DFT (r2SCAN) gives F-43m InAs containing 6.6×10²⁰ cm⁻³ of Ge_In defects (3.7% of In sites) (neutral dopant repeated periodically, cell clamped at the dopant-free r2SCAN+rVV10 lattice, SO coupling ignored) (remark: not checked against measurements; one dopant per cell can't show mixed charge states) a free-electron-to-donor ratio n/N_D of 1.
harmonic transition-state theory on rev-vdW-DF2 gives the reaction Ru(Me-amd)* → Ru(CH3NC(CH3)NCH2)* + H* on Ru(0001) (Me-amd: N,N'-dimethylacetamidinate) (remark: this method missed its lab check on barriers) a log10 k_fwd (s⁻¹) at 200 °C of 11.2, a log10 k_fwd (s⁻¹) at 300 °C of 11.4, a log10 k_fwd (s⁻¹) at 400 °C of 11.5 and a log10 of the reverse rate constant in s⁻¹ at 300 °C, per site at unit coverages of 5.7.
r2SCAN+rVV10 predicts that the band of the torsion of CH3 bonded to N (mixed with the rock of CH3 bonded to N; one mode per cell) at the reacting site before the step O-H* + O-Hf(C5H5)(NMe2)2* → (O)2Hf(C5H5)(NMe2)* + HNMe2 (earlier: HfCp(NMe2)3 binds at O-H and loses NMe2 as HNMe2) on a-SiO₂ surface at a coverage of 4.1 OH/nm² (1.5 nm² supercell) (remark: one small patch, and a learned potential made the glass) has a fraction of the band's vibrational character from the assigned motion of 51 %.
r2SCAN-D4//ωB97X-D3(BJ) predicts that the gas-phase dissociative electron attachment e⁻ + MoCp(allyl)(CO) → Mo(allyl)(CO)⁻ + Cp (remark: not checked against measurements; a ground state's spin is unsure) has a thermochemical onset at 0 K of 3.29 eV.
PBE0-D4//rev-vdW-DF2 gives solid Mo(C4H6)3 (C4H6 has SMILES C=CC=C) (molecular crystal, SG P63/m, 2 f.u./primitive cell, disordered structure treated as ordered) (remark: the same calculation in rev-vdW-DF2 missed its lab check on differences between like compounds) an energy of sublimation in the static-lattice approximation of 80.9 kJ mol⁻¹, a molar enthalpy of sublimation at T = 298 K of 76.1 kJ mol⁻¹ and a static sublimation energy (D4 dispersion term only) of 93.0 kJ mol⁻¹.
HSE06 (relaxed in HSE06) gives chlorine interstitial in low-density a-InGaZnO₄ with a density of 5.24 g cm⁻³ (where the charge -1 state is a chloride ion with Cl bound to one Zn at 2.41 Å and one In at 2.63 Å, Fermi energy at the conduction band edge, relative to half a Cl₂ molecule) (remark: a learned potential made the glass; not checked against measurements; one site in one model) a formation energy in charge state -1 of -1.23 eV.
DFT (r2SCAN) gives an extra K atom in amorphous MgAl2O4 (charge +1, mean over cells) (remark: a learned potential made the glass) a Bader charge of K at the transition state of migration of 0.77 e, a total spin moment at the transition state (TS) of the hop of 0 Bohr magnetons, a d_NN(K) at the migration transition state of 2.29 Å and a strain energy of the amorphous host at the migration saddle point of 3.43 eV.
PBEsol ΔSCF on r2SCAN+rVV10 geometries gives a C atom (in C4H10Al; bonded to 2 H, C and Al, and to Ir of the surface) of reacted AlEt3 (split into C4H10Al (on Ir and O) and C2H5 (on O)) on (2×2)-O_fcc/Ir(111) at θ_O = 0.25 (adsorbate coverage of 0.98 per nm²) (remark: not checked against measurements; other products may be lower) a core-level C 1s binding-energy shift (relative to C bonded to 2 H, C and Al in gaseous AlEt3, after adding the adsorbate-free surface's work function) of 0.16 eV.
r2SCAN on r2SCAN+rVV10 geometries predicts that a surface N atom (bonded to 3 Si, and to Zn of the adsorbate; 1.7 Å below the adsorbate-free surface's top heavy atom) beside reacted ZnEt2 (split into C2H5Zn (on N and Si) and C2H5 (on Si)) on beta-Si₃N₄ (0001) (clean surface) (adsorbate coverage of 0.67 per nm²) (remark: the surface is metastable, as it has a lower form; other products may be lower) has an initial-state Bader charge of N (no core hole) of -2.26 e and a q_Bader(N) with the core hole (hole charge included) of -1.72 e.
r2SCAN+rVV10 on rescaled rev-vdW-DF2 geometries predicts that Cl in place of one Ti atom 2.2 Å below the TiN(100) surface (Cl relaxes off the site) (remark: the same calculation in rev-vdW-DF2 missed its lab check on pure metals; metastable, as the impurity lies over 1 eV lower away from the site; reference state: run without spin, though it may be magnetic) has a solute segregation energy (zero at the corresponding site 4.2 Å deep, negative where this site is more stable) of 0.81 eV.
RPBE-D3//r2SCAN+rVV10 gives InCl3 adsorbed on amorphous HfO2 with 6.7 OH per nm² (coverage 0.84 per nm², intact) (remark: not checked against measurements; one small patch, and a learned potential made the glass; counts from the monomer, though the vapour can be largely dimers) an adsorption energy E_ads (negative = exothermic) of -1.72 eV.
DFT (r2SCAN) predicts that the asymmetric 43.2° grain boundary (5 -8 4)/(-10 -2 1) (Σ35) in L12 Al3Sc (remark: not checked against measurements) has a grain boundary formation energy of 1.13 J m⁻².
DFT (r2SCAN) predicts that silver at the coincidence-lattice interface of copper (111) with the (0001) face of β-phase Si₃N₄ (most stable site, solute coverage 1 atom per 0.50 nm², 9:1 coincidence cell, 0° rotation, Si₃N₄ strained -0.3% and -0.3%) (remark: an idealized interface, with no sites tried inside the Si3N4) has a minimum Ag-Cu distance from the solute of 2.55 Å, a minimum Ag-N distance from the solute of 3.35 Å, a minimum Ag-Si distance from the solute of 3.48 Å, a net Bader charge of the Ag solute of -0.09 e, a Hirshfeld-projected local moment on the Ag impurity atom of 0.00 Bohr magnetons and a V_Voronoi of the Ag solute of 14.5 Å³.
DFT (r2SCAN) predicts that wurtzite GaN with Sr on 8.33% of the cation sites and Ge on 8.33% of the cation sites (stress-free, one quasi-random Ga40Sr4Ge4N48 cell, single domain) (remark: not checked against measurements) has an e33 piezoelectric coefficient of 0.71 C/m2, an e31 piezoelectric coefficient of -0.29 C/m2, an e15 piezoelectric coefficient of -0.32 C/m2 and an effective piezoelectric stress coefficient e31,f of a clamped film of -0.51 C/m2.
ωB97M-V//PBE0-D3(BJ) gives the gas-phase reaction Rh(iPr-amd)(CO)2 + H2 → RhH(CO)2 + HiPr-amd (iPr-amd: N,N'-diisopropylacetamidinato) (remark: not checked against measurements; unsure, as CCSD(T) disagrees) a 298 K reaction enthalpy of 125.6 kJ mol⁻¹, a G(products) − G(reactants) at 298 K and 1 bar of 100 kJ mol⁻¹, a G(products) − G(reactants) at 500 K and 1 bar of 80 kJ mol⁻¹ and a G(products) − G(reactants) at 700 K and 1 bar of 62 kJ mol⁻¹.
ωB97M-V//ωB97X-D3(BJ) predicts that gaseous Sn(tBu)(NMe2)2⁺ (cation of: (tert-butyl)bis(dimethylamido)tin) has a ground-state spin multiplicity (2S + 1) of 1.
RPBE//rev-vdW-DF2 gives Al(CH₃)I adsorbate on Al₃Ta(110), Al-terminated (remark: the same calculation in rev-vdW-DF2 missed its lab check) a formation energy relative to Al(s), CH₄(g), HI(g) and H₂(g) of -0.83 eV.
rev-vdW-DF2 gives the reaction Mo((CH3)3CNH)(NH2)* → Mo(NH2)* + (CH3)3CNH* on Mo/N-terminated β-Mo2N(001) (remark: this method puts whole depositions too far uphill; the program warned about an electronic state) an energy of reaction with all species adsorbed separately of 0.84 eV.
DD-RSH-CAM gives Co on Si's site in zinc-blende GeSi [F-43m] (remark: this charge state isn't settled) a d_min(Co–Ge), q = -2 of 2.39 Å and a Δr(Co) from the lattice site, q = -2 of 0.04 Å.
CCSD(T)//ωB97X-D3(BJ) gives the ionizing collision of an electron with a free CFClI₂ molecule producing CFI₂ + Cl⁺ + 2e a thermochemical onset at 0 K of 15.99 eV.
ωB97X-D3(BJ) gives gaseous Ti(NMe2)2(OH)2⁺ (doublet, cation of: bis(dimethylamido)dihydroxotitanium) a smallest titanium–nitrogen internuclear separation (central atom to ligand) of 1.870 Å, a longest Ti–N distance from the central atom to a ligand of 2.007 Å, a distance from the titanium centre to a ligand oxygen atom of 1.770 Å, a ∠N–Ti–N of 93 degrees, a narrowest N–Ti–O angle of 107 degrees and a largest nitrogen–titanium–oxygen bond angle of 111 degrees.
optB88-vdW//rev-vdW-DF2 gives the reaction Rh(hfac)(CO)2* → Rh(hfac)(CO)* + CO* on Rh(211) (hfac: hexafluoroacetylacetonate) (remark: this method puts whole depositions too far uphill) an energy of reaction with all species adsorbed separately of -0.47 eV.
B3LYP-D4/C-PCM predicts that the second transition state in the aqueous cleavage of the Si-O bond of Si(OSiH3)2(OH)-OSiH3 (a cluster model of SiO2) by H3PO4 with H3O⁺ (3 further explicit waters, etchant at 1 mol/L, its parts already together, associative path; at this point: H transfer) has a Si(central)–O(leaving) bond length of 1.641 Å and a magnitude of the imaginary vibrational frequency of 552 cm-1.
DD-r2SCAN gives a Sn_C center in cubic C [No. 227] (global-minimum configuration found for each charge state) a relaxation volume of the defect with charge 0 of 16.7 Å³, a biaxial strain coefficient of the formation energy, (001) plane, tensile strain positive, charge state q = 0 of -874 meV/% and a strain derivative of the defect formation energy under uniaxial tension along [110], charge state 0 of -433 meV/%.
HSE06 on r2SCAN geometries predicts that crystalline silicon (Fd-3m) doped to 1.5×10²¹ cm⁻³ with substitutional aluminum (3.12 atomic percent) (without spin-orbit coupling, periodic arrangement of neutral dopant atoms, undoped bulk r2SCAN cell dimensions) (remark: not checked against measurements) has a folding-corrected band slope dE/dk at the Fermi surface relative to the undoped band's of 0.99, a spectral weight of the band crossing E_F after unfolding of 78 %, an Al character of the band at the Fermi surface of 6.6 % and a contribution of the replaced host atom to the band at the Fermi surface before doping of 3.1 %.
hybrid DFT (HSE06) gives the Vac_Al–Mg_Al center in sapphire (Al₂O₃) (charge -1, spin 1/2, about C1 symmetry, nucleus: Al with 6 O at 1.85 to 1.96 Å, 3.98 Å from the atom with the most spin) (remark: the ground state is unsure; the isotropic part lacks core polarization) an a_iso(²⁷Al) of 5.35 MHz and an axial part b of the aluminum-27 hyperfine interaction (A∥ = A_iso + 2b) of 1.93 MHz.
r2SCAN+rVV10//rev-vdW-DF2 predicts that cyclo[CH(SiH)CHCHCHCH] adsorbed on Si-terminated CoSi2(111) (remark: the same calculation in rev-vdW-DF2 missed its lab check) has a ΔE_f (vs. SiH₄(g), CH₄(g), H₂(g)) of 5.27 eV.
r2SCAN+rVV10//rev-vdW-DF2 gives adsorbed N atom on Cu(111) (remark: the same calculation in rev-vdW-DF2 missed its lab check) a formation energy w.r.t. NH₃(g) + H₂(g) of 2.09 eV.
PBE0-D3(BJ)//ωB97X-D3(BJ) predicts that the gas-phase dissociative electron attachment e⁻ + GaMe(OMe)2 → GaMe(OMe)⁻ + OCH3 (remark: not checked against measurements) has a thermochemical onset at 0 K of 2.28 eV.
r2SCAN+rVV10 gives the reaction 1/2 F2(g) → F(surface) on originally adsorbate-free Si(100) with buckled dimer rows in p(2×2) order, with 10.2 F nm⁻² added by adsorption (surface unit cell of 1.18 nm²) (remark: this method missed its lab check on metals; a rebuilt layer, which a real surface needn't reach) a mean energy change of the reaction on going from zero to this coverage of -4.68 eV and a mean reaction energy between 8.5 nm⁻² and this coverage of -4.30 eV.
r2SCAN + T-matrix and Boltzmann transport gives a Sb_As center in zinc blende AsGa (defect conc. 1E20/cm³, charge 0) (remark: this method missed its lab check) a decrease in the lattice contribution to the thermal conductivity at 300 K of 18 % and a Δ(1/κ) at 300 K of 5.2 m K/kW.
PBEsol on r2SCAN+rVV10 geometries predicts that a free-standing (001) film of 6 cation layers cut from polar orthorhombic (Pca21) ZrO2 (polar axis c, 1×2 cell, with 1 × (OH⁻ added on the positive face and H⁺ added on the negative face) per 53 Å² cell) (remark: not checked against measurements) has a total energy of the corresponding bulk phase relative to the bulk m-phase (P21/c) of 52.3 meV per cation.